Calculated properties

compound  symmetry  method  calculated least direct gap [eV]  calculated band gap with spin-orbit coupling [eV]
Ac4Be3O9  P21  DFT-HSE06  5.04  4.90